First-principles data

* β-gallium sesquioxide, nearest-neighbor In_Ga–Fe_Ga pair, charge +1, spin 2, on the Ga site with 6 O at a mean 2.00 Å and the Ga site with 6 O at a mean 2.00 Å, about C1 symmetry, nucleus: O with 1 Fe at 1.82 Å, 1 Ga at 1.89 Å and 1 In at 2.17 Å, 1.82 Å from the atom with the most spin: HSE06 (remark: the ground state is unsure) oxygen-17 hyperfine interaction tensor eigenvalue closest to zero 1.86 MHz, intermediate-magnitude principal value of the ¹⁷O hyperfine tensor -9.37 MHz, ¹⁷O principal hyperfine coupling constant (largest in magnitude) -14.3 MHz, A_iso^core(¹⁷O) 0.94 MHz
* α-aluminum(III) oxide (R3̄c), vanadium-on-aluminum substitution, charge +1, spin 1/2, about C1 symmetry, nucleus: O with 3 Al at 1.87 to 2.00 Å and 1 V at 1.91 Å, 1.91 Å from the atom with the most spin: HSE06 oxygen-17 hyperfine interaction tensor eigenvalue closest to zero 6.82 MHz, intermediate-magnitude principal value of the ¹⁷O hyperfine tensor 8.29 MHz, ¹⁷O principal hyperfine coupling constant (largest in magnitude) -10.7 MHz, A_iso^core(¹⁷O) 2.41 MHz
* monoclinic zirconium(IV) oxide (P2₁/c), vanadium-on-zirconium substitution, charge -2, spin 3/2, about C1 symmetry, nucleus: O with 2 Zr at 1.97 to 2.09 Å and 1 V at 2.05 Å, 2.05 Å from the atom with the most spin: HSE06 oxygen-17 hyperfine interaction tensor eigenvalue closest to zero 1.79 MHz, intermediate-magnitude principal value of the ¹⁷O hyperfine tensor 3.56 MHz, ¹⁷O principal hyperfine coupling constant (largest in magnitude) 4.03 MHz, A_iso^core(¹⁷O) -0.15 MHz
* monoclinic HfO2 (P21/c), Ti on Hf's site next to interstitial F, charge -2, spin 1/2, about C1 symmetry, nucleus: O with 1 Ti at 1.99 Å and 2 Hf at 2.01 to 2.02 Å, 1.99 Å from the atom with the most spin: HSE06 oxygen-17 hyperfine interaction tensor eigenvalue closest to zero 0.55 MHz, intermediate-magnitude principal value of the ¹⁷O hyperfine tensor 6.30 MHz, ¹⁷O principal hyperfine coupling constant (largest in magnitude) 7.62 MHz, A_iso^core(¹⁷O) 0.06 MHz